{"compound": "ZrTiSb", "space_group": "#129", "method": "DFT (LDA)", "formation enthalpy [eV per atom]": -0.72}
{"compound": "WS", "space_group": "P-6m2", "method": "rSCAN", "remark": "doubtful: it includes the strain energy of another functional's geometry", "formation enthalpy [eV per atom]": 0.10}
{"compound": "HfNi2P2", "space_group": "#139", "method": "DFT (PBEsol)", "formation enthalpy [eV per atom]": -0.87}
{"compound": "KTaN2", "space_group": "#122", "method": "PET-MAD-S 1.6 (machine-learned potential)", "formation enthalpy [eV per atom]": -1.15}
{"compound": "BaSr3Cu2O4Se2", "space_group": "#107", "method": "SevenNet-0 (machine-learned potential)", "formation enthalpy [eV per atom]": -1.83}
{"compound": "titanium monoboride", "space_group": "#141", "method": "hybrid DFT (HSE06)", "remark": "doubtful: it includes the strain energy of another functional's geometry", "formation enthalpy [eV per atom]": -0.91, "lab value": "TiB (Pnma): formation enthalpy = -160.25 kJ/mol (298 K)"}
{"compound": "Ca2SeF2", "space_group": "#139", "method": "hybrid DFT (HSE06)", "remark": "doubtful: it includes the strain energy of another functional's geometry", "formation enthalpy [eV per atom]": -3.26}
{"compound": "Mg4RhCu", "space_group": "#97", "method": "revTPSS", "remark": "doubtful: it includes the strain energy of another functional's geometry", "formation enthalpy [eV per atom]": -0.22}
{"compound": "BaFeCoP2", "space_group": "#119", "method": "hybrid DFT (HSE06)", "formation enthalpy [eV per atom]": -0.54}
{"compound": "Ba4CoCuAg2N2", "space_group": "I4/mmm", "method": "DFT (PBEsol)", "formation enthalpy [eV per atom]": -0.33}
{"compound": "PbMgC2O6", "space_group": "#148", "method": "DFT (PBEsol)", "formation enthalpy [eV per atom]": -1.79}
{"compound": "YFeO3", "space_group": "R-3c", "method": "DFT (r2SCAN)", "formation enthalpy [eV per atom]": -2.68}